Relaxed structures from a DFT study of these cases:
- an O vacancy with added H near the interface of orthorhombic Hf0.5Zr0.5O2(100) on amorphous SiO2
- an O vacancy near the interface of orthorhombic Hf0.5Zr0.5O2(100) on amorphous SiO2

They can include metastable forms and reference structures, such as a clean host or a free molecule. Learned potentials proposed many of the starting structures, and made any amorphous part.

A periodic cell (HHf25O173Si37Zr25, charge -1), relaxed in r2SCAN:
261
Lattice="11.3069 0 0 0.0483 11.343 0 0 0 25.8547" pbc="T T T"
O 9.688 7.984 0.012
O 11.193 10.255 0.028
O 6.728 1.058 0.159
O 2.882 6 0.165
O 4.947 7.637 0.23
O 9.306 1.876 0.289
O 0.353 6.78 0.313
O 7.265 8.834 0.251
O 4.875 4.109 0.395
O 2.447 10.913 0.379
Zr 2.412 1.837 0.966
Zr 9.11 4.121 0.957
Hf 1.097 4.976 0.973
Hf 3.558 9.298 1.086
Zr 11.297 8.599 1.204
Zr 4.643 5.826 1.312
Zr 6.831 10.687 1.288
Hf 10.463 0.6 1.446
Hf 5.902 2.773 1.365
Hf 8.227 7.392 1.404
O 8.797 10.731 1.737
O 4.245 1.587 1.779
O 10.913 3.679 1.83
O 6.599 6.184 1.848
O 1.866 8.43 1.875
O 7.682 3.31 2.428
O 2.018 3.4 2.438
O 5.312 10.073 2.411
O 0.938 1.079 2.465
O 8.895 5.599 2.577
O 9.908 7.918 2.564
O 6.477 1.013 2.739
O 3.183 5.569 2.658
O 4.16 7.898 2.661
O 11.036 10.228 2.687
O 0.689 6.112 2.924
O 5.274 4.032 2.992
O 7.479 8.67 2.96
O 3.01 10.707 3.026
O 9.783 1.609 3.107
Zr 4.592 0.513 3.641
Zr 0.253 2.844 3.63
Zr 2.425 7.315 3.64
Zr 7.056 5.111 3.658
Zr 9.27 9.685 3.738
Hf 7.943 1.808 4.029
Hf 3.414 4.073 4.035
Hf 10.301 6.292 4.027
Hf 5.648 8.582 3.975
Hf 1.262 10.871 3.998
O 3.474 1.987 4.455
O 10.318 4.227 4.523
O 5.812 6.52 4.454
O 1.237 8.777 4.486
O 8.088 11.094 4.523
O 0.499 1.273 5.042
O 5.059 10.334 5.04
O 7.284 3.551 5.056
O 2.739 5.802 5.129
O 9.561 8.079 5.06
O 1.645 3.555 5.227
O 8.455 5.829 5.211
O 6.16 1.294 5.307
O 3.941 8.072 5.261
O 10.718 10.353 5.267
O 4.677 4.246 5.707
O 0.17 6.496 5.71
O 6.947 8.795 5.674
O 2.468 11.076 5.718
O 9.157 2.004 5.756
Zr 2.268 1.823 6.332
Zr 9.086 4.089 6.306
Zr 4.573 6.336 6.304
Zr 0.08 8.601 6.29
Zr 6.837 10.901 6.302
Hf 10.362 0.603 6.603
Hf 8.115 7.426 6.609
Hf 3.647 9.678 6.622
Hf 5.843 2.87 6.674
Hf 1.36 5.107 6.706
O 6.439 6.214 7.107
O 1.939 8.556 7.104
O 4.133 1.707 7.171
O 10.891 3.956 7.248
O 8.668 10.764 7.153
O 0.809 1.114 7.628
O 7.6 3.438 7.707
O 3.138 5.667 7.682
O 9.873 7.988 7.656
O 5.408 10.217 7.684
O 8.827 5.692 7.84
O 11.045 10.203 7.825
O 6.547 1.136 7.942
O 1.993 3.399 7.907
O 4.277 7.975 7.868
O 0.741 6.352 8.287
O 7.502 8.552 8.339
O 9.699 1.566 8.374
O 5.212 3.92 8.418
O 3.063 10.806 8.366
Zr 4.755 0.64 8.936
Zr 6.989 5.185 8.926
Zr 2.495 7.437 8.887
Zr 9.214 9.758 8.89
Zr 11.184 2.873 9.065
Hf 1.218 10.876 9.135
Hf 10.232 6.489 9.224
Hf 3.381 3.992 9.347
Hf 5.698 8.666 9.31
Hf 7.968 1.995 9.406
O 1.238 8.832 9.632
O 5.702 6.601 9.679
O 3.481 1.905 9.948
O 8.31 0 10.149
O 10.752 4.634 10.098
O 0.512 1.215 10.188
O 2.689 5.796 10.207
O 9.581 8.196 10.248
O 5.099 10.446 10.306
O 10.706 10.408 10.339
O 8.433 5.949 10.363
O 7.178 3.703 10.478
O 6.108 1.435 10.577
O 3.873 8.182 10.559
O 1.678 3.481 10.703
O 7.047 9.014 10.93
O 0.115 6.775 10.999
O 4.633 4.278 11.065
O 2.224 10.852 11.123
Zr 9.069 4.151 11.402
Zr 4.43 6.355 11.445
Zr 2.176 1.582 11.533
Zr 0.193 8.769 11.45
Hf 10.058 0.516 11.566
Zr 6.67 11.011 11.598
Hf 1.082 5.236 11.742
Hf 8.265 7.544 11.83
Hf 5.951 3.068 12.123
O 6.384 6.41 12.133
Hf 3.398 9.547 12.286
O 1.843 8.354 12.372
O 10.797 3.935 12.574
O 0.254 1.484 12.652
O 2.898 5.822 12.746
O 8.466 11.239 12.739
O 9.906 8.254 12.875
O 10.914 10.441 12.943
O 3.496 0.979 12.959
O 8.799 5.886 12.986
O 6.114 1.268 13.133
O 5.216 10.399 13.113
O 4.603 7.74 13.184
O 1.879 3.241 13.307
O 7.467 3.851 13.264
Si 0.271 2.866 13.466
Si 6.113 7.276 13.545
O 7.289 8.343 13.493
O 4.536 3.433 13.597
O 0.708 5.853 13.704
H 8.422 11.169 13.701
Si 4.813 0.518 13.789
Si 10.352 9.338 14.002
Si 7.852 5.213 14.121
Si 2.191 6.135 14.233
O 2.791 9.913 14.2
Si 3.153 3.533 14.379
O 6.525 6.084 14.611
O 0.324 8.83 14.815
O 11.049 2.687 14.935
O 2.832 4.925 15.12
O 2.476 7.442 15.124
Si 1.916 8.961 15.144
O 9.211 9.675 15.123
O 4.793 0.708 15.416
O 2.871 2.387 15.505
O 8.723 5.017 15.479
O 0.41 0.298 16.002
Si 11.097 1.76 16.247
Si 4.124 1.866 16.368
O 9.549 7.391 16.417
O 5.077 3.188 16.539
Si 9.242 8.975 16.617
O 9.543 1.542 16.657
Si 9.437 5.798 16.703
O 1.833 9.53 16.691
O 10.829 5.031 17.052
Si 0.607 10.477 17.146
O 7.523 3.099 17.305
O 0.563 2.632 17.369
O 7.818 9.173 17.424
O 10.488 9.695 17.386
Si 6.064 3.611 17.742
O 3.71 1.421 17.88
Si 8.709 2.191 17.878
Si 11.098 3.838 18.13
O 6.123 5.188 18.139
O 8.663 5.622 18.101
O 0.934 11.294 18.512
O 8.049 0.987 18.716
O 9.739 3.133 18.714
Si 7.1 8.937 18.894
O 5.592 2.781 19.049
Si 7.364 5.836 18.998
O 5.486 9.084 19.185
Si 4.287 1.873 19.344
O 0.68 4.36 19.345
O 7.332 7.406 19.306
O 1.317 6.924 19.706
O 7.824 9.973 19.903
Si 8.463 0.085 19.986
Si 0.338 10.956 19.976
O 10.093 11.293 20.035
O 4.75 0.557 20.137
O 0.54 9.376 20.116
O 3.321 2.674 20.39
O 7.491 5.075 20.412
Si 1.185 5.457 20.384
O 3.098 8.776 20.424
Si 1.57 8.257 20.598
Si 4.71 8.819 20.613
O 2.648 5.105 20.938
O 0.995 0.45 21.144
O 5.099 4.375 21.212
O 8.013 0.866 21.3
Si 3.589 3.913 21.442
O 5.198 7.459 21.351
Si 4.71 0.184 21.718
Si 6.607 4.629 21.688
O 0.195 5.545 21.665
O 5.105 9.96 21.699
O 1.108 7.948 22.124
O 7.254 3.266 22.246
O 3.274 0.423 22.355
Si 7.258 1.673 22.443
Si 1.704 0.662 22.568
O 5.757 1.088 22.553
O 6.527 5.786 22.822
Si 0.474 6.627 22.848
Si 5.474 7.023 22.895
O 3.395 3.666 23.036
O 1.408 2.144 23.147
O 4.102 6.659 23.649
O 10.417 6.778 23.69
O 1.243 10.927 23.675
O 8.101 1.409 23.797
O 6.169 8.225 23.751
O 1.635 6.192 23.863
Si 2.518 2.853 24.144
Si 2.843 6.937 24.674
O 3.308 1.722 24.964
O 2.677 8.47 25.153
Si 7.926 1.901 25.302
Si 10.199 6.442 25.282
Si 5.877 8.671 25.263
Si 1.143 11.094 25.268
O 1.876 3.585 25.493
O 10.691 4.796 25.532
O 7.434 3.405 25.645
O 5.206 10.098 25.641
O 0.589 1.219 25.785
O 8.643 5.896 25.811

A periodic cell (HHf25O173Si37Zr25, charge -1), relaxed in r2SCAN:
261
Lattice="11.3069 0 0 0.0483 11.343 0 0 0 25.8547" pbc="T T T"
O 9.684 7.974 0.007
O 11.19 10.244 0.021
O 6.723 1.049 0.154
O 2.874 5.99 0.162
O 4.938 7.631 0.229
O 7.258 8.822 0.247
O 9.303 1.862 0.276
O 0.347 6.768 0.309
O 4.874 4.103 0.386
O 2.444 10.906 0.372
Zr 9.108 4.108 0.948
Zr 2.41 1.826 0.96
Hf 1.092 4.965 0.969
Hf 3.554 9.296 1.093
Zr 11.297 8.589 1.195
Zr 4.641 5.818 1.305
Zr 6.831 10.679 1.282
Hf 10.462 0.59 1.436
Hf 5.899 2.765 1.357
Hf 8.226 7.383 1.401
O 8.798 10.718 1.728
O 4.244 1.578 1.771
O 10.911 3.668 1.82
O 6.595 6.177 1.844
O 1.864 8.419 1.875
O 7.681 3.301 2.417
O 2.018 3.391 2.434
O 5.319 10.06 2.41
O 0.94 1.067 2.45
O 8.893 5.59 2.574
O 9.911 7.907 2.558
O 6.476 1.004 2.731
O 3.186 5.56 2.654
O 4.16 7.89 2.665
O 11.038 10.217 2.678
O 0.691 6.1 2.92
O 5.276 4.023 2.985
O 7.483 8.655 2.96
O 3.015 10.694 3.007
O 9.783 1.601 3.093
Zr 4.598 0.501 3.634
Zr 0.256 2.833 3.621
Zr 2.427 7.302 3.639
Zr 7.057 5.101 3.653
Zr 9.273 9.673 3.731
Hf 7.944 1.8 4.017
Hf 3.417 4.064 4.03
Hf 10.303 6.282 4.022
Hf 5.652 8.57 3.975
Hf 1.267 10.859 3.986
O 3.483 1.978 4.446
O 10.322 4.22 4.514
O 5.816 6.508 4.456
O 1.246 8.766 4.486
O 8.093 11.086 4.51
O 0.505 1.259 5.015
O 7.287 3.542 5.045
O 5.065 10.323 5.035
O 2.744 5.793 5.126
O 9.567 8.069 5.059
O 1.651 3.543 5.221
O 8.459 5.82 5.214
O 6.165 1.284 5.297
O 3.949 8.061 5.269
O 10.727 10.339 5.252
O 9.162 2.001 5.737
O 4.681 4.238 5.703
O 0.178 6.488 5.705
O 6.954 8.785 5.673
O 2.483 11.064 5.7
Zr 2.284 1.806 6.321
Zr 9.091 4.081 6.299
Zr 4.583 6.327 6.304
Zr 0.083 8.592 6.284
Zr 6.844 10.891 6.296
Hf 10.36 0.592 6.577
Hf 8.123 7.421 6.614
Hf 3.658 9.672 6.625
Hf 5.844 2.854 6.664
Hf 1.363 5.096 6.698
O 6.447 6.215 7.116
O 1.941 8.557 7.112
O 8.677 10.747 7.128
O 4.138 1.705 7.175
O 10.9 3.954 7.229
O 0.807 1.095 7.578
O 7.601 3.435 7.693
O 3.143 5.655 7.677
O 9.885 7.973 7.657
O 5.423 10.206 7.678
O 8.84 5.687 7.848
O 11.045 10.192 7.812
O 6.551 1.136 7.931
O 1.992 3.384 7.898
O 4.282 7.968 7.88
O 9.702 1.569 8.344
O 0.748 6.344 8.292
O 7.513 8.543 8.348
O 5.231 3.923 8.41
O 3.073 10.802 8.361
Zr 7.009 5.175 8.925
Zr 2.499 7.431 8.88
Zr 9.221 9.767 8.889
Zr 4.788 0.611 8.965
Zr 11.194 2.844 9.032
Hf 1.219 10.858 9.107
Hf 10.238 6.498 9.227
Hf 3.405 3.966 9.311
Hf 5.713 8.662 9.323
Hf 7.964 1.989 9.384
O 1.237 8.811 9.646
O 5.698 6.579 9.698
O 3.521 1.905 9.947
O 8.339 11.334 10.035
O 0.615 1.216 10.099
O 10.79 4.623 10.084
O 2.683 5.767 10.194
O 9.596 8.203 10.264
O 5.113 10.418 10.299
O 10.712 10.428 10.343
O 8.451 5.947 10.377
O 7.175 3.7 10.481
O 6.14 1.422 10.603
O 3.867 8.15 10.579
O 1.687 3.462 10.658
O 0.106 6.757 11.044
O 7.041 8.966 10.954
O 4.62 4.264 11.064
O 2.251 10.828 11.119
Zr 9.071 4.144 11.39
Zr 4.449 6.321 11.437
Zr 2.18 1.55 11.497
Zr 0.19 8.793 11.458
Hf 9.934 0.475 11.607
Hf 1.093 5.167 11.618
Zr 6.754 10.988 11.687
Hf 8.272 7.544 11.849
Hf 5.957 3.046 12.117
O 6.398 6.362 12.146
Hf 3.404 9.53 12.258
O 1.832 8.354 12.404
O 0.246 1.501 12.585
O 10.822 3.992 12.589
O 8.479 11.148 12.624
O 2.788 5.85 12.725
O 9.928 8.242 12.913
O 10.963 10.438 12.946
O 3.487 1.04 12.964
O 8.834 5.883 13.022
O 5.177 10.4 13.115
O 6.096 1.276 13.161
O 7.502 3.83 13.244
O 4.594 7.651 13.219
O 1.859 3.313 13.291
Si 0.268 2.854 13.431
O 7.279 8.298 13.516
O 4.539 3.5 13.59
Si 6.119 7.216 13.563
Si 4.789 0.522 13.791
O 0.679 5.966 13.836
H 11.258 6.569 14.032
Si 10.327 9.39 14.01
Si 7.872 5.177 14.127
Si 2.273 6.226 14.243
O 2.777 9.96 14.177
Si 3.15 3.568 14.354
O 6.538 6.027 14.627
O 0.313 8.818 14.809
O 11.047 2.675 14.9
O 2.833 4.976 15.096
O 2.5 7.514 15.147
Si 1.903 9.032 15.134
O 9.207 9.654 15.153
O 4.743 0.722 15.419
O 2.852 2.442 15.491
O 8.744 4.985 15.489
O 0.36 0.292 15.997
Si 11.061 1.763 16.223
Si 4.093 1.892 16.361
O 9.56 7.361 16.419
O 5.056 3.206 16.546
O 9.508 1.575 16.632
Si 9.241 8.951 16.627
Si 9.419 5.777 16.731
O 1.824 9.577 16.683
O 10.819 5.026 17.078
Si 0.578 10.489 17.156
O 0.541 2.624 17.345
O 7.501 3.115 17.327
O 7.82 9.126 17.443
O 10.485 9.669 17.407
Si 6.038 3.617 17.758
O 3.663 1.449 17.871
Si 8.687 2.192 17.872
Si 11.089 3.815 18.139
O 8.636 5.614 18.117
O 6.096 5.192 18.17
O 0.903 11.312 18.515
O 8.04 0.972 18.696
O 9.727 3.116 18.721
Si 7.09 8.916 18.907
Si 7.344 5.827 19.028
O 5.564 2.772 19.053
O 5.47 9.051 19.174
Si 4.252 1.872 19.338
O 0.681 4.327 19.351
O 7.331 7.394 19.353
O 1.282 6.906 19.694
O 7.786 9.977 19.909
Si 8.441 0.081 19.978
Si 0.316 10.95 19.978
O 10.068 11.266 20.039
O 4.709 0.544 20.115
O 0.537 9.371 20.102
O 3.298 2.673 20.395
O 7.484 5.051 20.431
Si 1.173 5.44 20.382
O 3.082 8.743 20.406
Si 1.55 8.239 20.584
Si 4.692 8.795 20.602
O 2.643 5.11 20.932
O 0.967 0.447 21.146
O 5.087 4.367 21.217
O 8 0.887 21.28
Si 3.574 3.912 21.443
O 5.184 7.444 21.351
Si 4.686 0.17 21.697
Si 6.591 4.618 21.707
O 0.186 5.523 21.666
O 5.079 9.946 21.679
O 1.087 7.934 22.11
O 3.256 0.415 22.343
O 7.229 3.258 22.276
Si 7.239 1.661 22.44
O 5.74 1.068 22.529
Si 1.688 0.655 22.565
O 6.512 5.78 22.833
Si 0.462 6.614 22.843
Si 5.46 7.019 22.898
O 3.377 3.667 23.035
O 1.395 2.137 23.145
O 4.089 6.656 23.651
O 10.405 6.767 23.685
O 6.155 8.224 23.747
O 1.235 10.915 23.669
O 8.083 1.379 23.79
O 1.624 6.189 23.86
Si 2.507 2.844 24.141
Si 2.83 6.934 24.676
O 3.302 1.713 24.954
O 2.662 8.465 25.156
Si 7.922 1.887 25.292
Si 10.192 6.431 25.277
Si 5.869 8.665 25.263
Si 1.14 11.083 25.262
O 1.87 3.574 25.491
O 10.686 4.786 25.524
O 7.433 3.392 25.632
O 5.2 10.092 25.642
O 0.586 1.209 25.775
O 8.638 5.885 25.808

A periodic cell (HHf25O173Si37Zr25, charge -1), relaxed in r2SCAN:
261
Lattice="11.3069 0 0 0.0483 11.343 0 0 0 25.8547" pbc="T T T"
O 9.682 7.994 0.001
O 11.188 10.265 0.022
O 6.724 1.067 0.155
O 2.87 6.008 0.172
O 4.938 7.649 0.23
O 7.259 8.843 0.241
O 9.305 1.887 0.284
O 0.344 6.788 0.305
O 4.875 4.124 0.382
O 2.443 10.922 0.371
Zr 9.105 4.129 0.948
Zr 2.408 1.848 0.959
Hf 1.087 4.983 0.964
Hf 3.555 9.31 1.081
Zr 11.294 8.609 1.194
Zr 4.641 5.835 1.309
Zr 6.831 10.695 1.281
Hf 10.462 0.612 1.439
Hf 5.898 2.785 1.353
Hf 8.225 7.405 1.396
O 8.797 10.744 1.727
O 4.242 1.603 1.769
O 10.909 3.69 1.821
O 6.596 6.2 1.84
O 1.862 8.444 1.868
O 7.678 3.324 2.414
O 2.016 3.416 2.431
O 5.31 10.088 2.403
O 0.938 1.091 2.452
O 8.893 5.612 2.569
O 9.906 7.931 2.553
O 6.474 1.026 2.731
O 3.189 5.586 2.66
O 4.156 7.916 2.659
O 11.035 10.241 2.681
O 0.69 6.126 2.913
O 7.478 8.689 2.948
O 5.273 4.049 2.979
O 3.011 10.723 3.015
O 9.782 1.625 3.096
Zr 4.593 0.528 3.633
Zr 0.254 2.857 3.622
Zr 7.055 5.128 3.649
Zr 2.424 7.331 3.634
Zr 9.271 9.699 3.731
Hf 7.942 1.826 4.016
Hf 3.415 4.09 4.031
Hf 10.303 6.308 4.016
Hf 5.647 8.601 3.969
Hf 1.264 10.885 3.989
O 3.481 2.005 4.448
O 5.815 6.54 4.446
O 10.324 4.246 4.511
O 1.24 8.793 4.479
O 8.094 11.114 4.513
O 0.501 1.287 5.02
O 7.284 3.569 5.04
O 9.564 8.095 5.048
O 5.063 10.354 5.035
O 2.741 5.822 5.125
O 1.652 3.57 5.227
O 8.458 5.846 5.203
O 6.165 1.312 5.3
O 3.944 8.095 5.259
O 10.727 10.364 5.265
O 9.162 2.029 5.737
O 4.68 4.269 5.697
O 0.179 6.518 5.697
O 6.953 8.819 5.661
O 2.479 11.096 5.705
Zr 2.281 1.834 6.326
Zr 9.087 4.108 6.291
Zr 4.579 6.36 6.294
Zr 0.084 8.617 6.287
Zr 6.846 10.921 6.295
Hf 10.358 0.622 6.587
Hf 8.12 7.452 6.599
Hf 3.654 9.705 6.622
Hf 5.838 2.887 6.665
Hf 1.365 5.129 6.697
O 6.442 6.242 7.095
O 1.944 8.588 7.099
O 8.676 10.786 7.136
O 4.132 1.735 7.179
O 10.896 4 7.229
O 0.81 1.124 7.589
O 9.881 7.999 7.635
O 7.598 3.469 7.687
O 3.146 5.688 7.675
O 5.417 10.244 7.685
O 8.824 5.714 7.835
O 11.033 10.229 7.844
O 6.545 1.169 7.93
O 1.982 3.423 7.925
O 4.287 8.002 7.862
O 9.711 1.629 8.341
O 0.753 6.382 8.277
O 7.51 8.577 8.323
O 5.22 3.956 8.407
O 3.066 10.833 8.372
Zr 6.983 5.221 8.915
Zr 2.514 7.457 8.873
Zr 9.213 9.781 8.897
Zr 4.785 0.646 8.968
Zr 11.21 2.897 9.033
Hf 1.217 10.902 9.127
Hf 10.238 6.5 9.199
Hf 3.396 4.018 9.344
Hf 5.707 8.712 9.312
Hf 7.953 2.03 9.368
O 1.24 8.847 9.614
O 5.706 6.634 9.673
O 8.299 0.04 10.012
O 3.522 1.938 9.963
O 0.604 1.271 10.118
O 10.772 4.649 10.085
O 2.7 5.824 10.201
O 9.608 8.204 10.219
O 5.115 10.465 10.321
O 7.186 3.732 10.448
O 8.444 5.967 10.361
O 10.708 10.447 10.417
O 6.142 1.456 10.591
O 3.876 8.213 10.556
O 1.715 3.515 10.718
O 7.081 9.032 10.904
O 0.124 6.79 10.994
O 4.659 4.312 11.057
O 2.206 10.855 11.134
Zr 9.069 4.168 11.388
Zr 4.443 6.383 11.438
Zr 0.24 8.761 11.414
Hf 9.895 0.597 11.53
Zr 2.195 1.606 11.506
Hf 1.091 5.244 11.735
Zr 6.782 11.027 11.682
Hf 8.271 7.58 11.803
Hf 5.973 3.078 12.099
O 6.401 6.442 12.121
Hf 3.427 9.589 12.275
O 1.868 8.367 12.364
O 0.224 1.472 12.611
O 10.793 3.935 12.572
O 8.546 11.179 12.603
O 2.914 5.819 12.738
O 9.901 8.432 12.809
O 3.491 0.944 12.954
O 8.841 5.965 13.009
O 6.124 1.294 13.141
O 5.228 10.406 13.136
O 7.491 3.913 13.222
O 4.613 7.764 13.178
O 11.023 10.521 13.188
O 1.869 3.212 13.306
Si 0.259 2.846 13.448
Si 6.129 7.31 13.532
O 7.301 8.379 13.467
O 4.524 3.409 13.571
H 0.447 10.996 13.612
O 0.722 5.858 13.697
Si 4.829 0.534 13.787
Si 7.875 5.258 14.11
Si 10.309 9.294 14.1
Si 2.211 6.121 14.223
O 2.697 9.934 14.187
Si 3.152 3.511 14.368
O 6.545 6.123 14.601
O 0.303 8.736 14.845
O 11.047 2.633 14.918
O 2.836 4.906 15.108
O 2.511 7.428 15.115
Si 1.906 8.924 15.148
O 9.183 9.589 15.207
O 4.794 0.713 15.416
O 2.868 2.377 15.506
O 8.713 5.017 15.483
O 0.387 0.247 15.989
Si 11.077 1.721 16.24
Si 4.124 1.862 16.371
O 9.573 7.343 16.5
O 5.068 3.189 16.553
O 9.528 1.505 16.653
Si 9.43 5.748 16.737
Si 9.245 8.919 16.698
O 1.827 9.499 16.693
O 10.813 4.96 17.062
Si 0.607 10.445 17.163
O 7.519 3.073 17.314
O 0.552 2.577 17.366
O 10.5 9.66 17.432
O 7.827 9.124 17.497
Si 6.063 3.592 17.757
O 3.706 1.407 17.88
Si 8.692 2.142 17.877
Si 11.085 3.772 18.144
O 8.661 5.567 18.136
O 6.125 5.164 18.173
O 0.941 11.282 18.511
O 8.025 0.932 18.704
O 9.73 3.063 18.729
Si 7.368 5.798 19.04
Si 7.101 8.895 18.956
O 5.595 2.751 19.058
O 5.483 9.036 19.207
Si 4.285 1.85 19.346
O 0.662 4.305 19.359
O 7.347 7.365 19.37
O 1.262 6.888 19.693
Si 8.452 0.062 19.993
O 7.803 9.95 19.963
Si 0.331 10.941 19.972
O 10.083 11.267 20.015
O 4.741 0.53 20.137
O 0.535 9.361 20.107
O 3.319 2.659 20.387
O 7.499 5.028 20.447
Si 1.163 5.422 20.381
O 3.079 8.713 20.395
Si 1.544 8.22 20.58
Si 4.683 8.773 20.619
O 2.64 5.094 20.913
O 0.978 0.441 21.142
O 5.09 4.369 21.208
O 8.031 0.884 21.292
Si 3.58 3.905 21.43
O 5.181 7.423 21.363
Si 4.693 0.154 21.718
Si 6.591 4.603 21.715
O 0.191 5.506 21.676
O 5.046 9.922 21.706
O 1.091 7.921 22.108
O 3.262 0.434 22.349
O 7.21 3.238 22.289
Si 7.253 1.642 22.452
Si 1.691 0.663 22.563
O 5.766 1.022 22.554
O 6.513 5.764 22.844
Si 0.464 6.606 22.846
Si 5.464 7.004 22.91
O 3.38 3.667 23.024
O 1.393 2.146 23.139
O 4.092 6.648 23.664
O 10.405 6.775 23.68
O 6.161 8.215 23.749
O 1.236 10.928 23.67
O 8.104 1.38 23.801
O 1.625 6.188 23.866
Si 2.504 2.856 24.135
Si 2.829 6.94 24.679
O 3.299 1.728 24.953
O 2.665 8.475 25.147
Si 7.926 1.903 25.297
Si 10.189 6.45 25.274
Si 5.87 8.678 25.258
Si 1.139 11.101 25.262
O 1.868 3.592 25.483
O 10.683 4.804 25.522
O 7.433 3.409 25.627
O 5.2 10.106 25.63
O 0.585 1.228 25.775
O 8.636 5.906 25.804
